* Rb2AuI (space group R3m): PET-OMat-S (machine-learned potential) (remark: without LO-TO splitting) highest zone-center phonon frequency 84 cm⁻¹
* monoclinic Sr₅Te₃SSe (space group Cm): HSE (remark: without LO-TO splitting) highest zone-center phonon frequency 186 cm⁻¹
* cubic IrPdCuGa (space group F-43m), at 10 GPa: r²SCAN (remark: without LO-TO splitting) highest zone-center phonon frequency 233 cm⁻¹
* tetragonal HfNi₂Si₂ (space group I4/mmm), at 10 GPa: SevenNet-0 (machine-learned potential) (remark: without LO-TO splitting) highest zone-center phonon frequency 552 cm⁻¹